Computed values

Within r2SCAN+rVV10, the band of the O-H stretch of weakly hydrogen-bonded OH bonded to Si (the higher in wavenumber of 2 such; 2 modes per cell) at the reacting site before the step O-H* + HfCp(NMe2)3 → O-Hf(C5H5)(NMe2)2* + HNMe2 on OH-terminated α-cristobalite SiO2(101) with 4.9 single Si-OH groups per nm² (simulation cell of 1.6 nm²) (remark: such values missed their lab check in r2SCAN+rVV10) is found to have an intensity-weighted harmonic frequency ΣI_iω_i/ΣI_i of 3773 cm-1 and a harmonic wavenumber ν̃ of the deuterated analogue (D instead of H) of 2748 cm-1.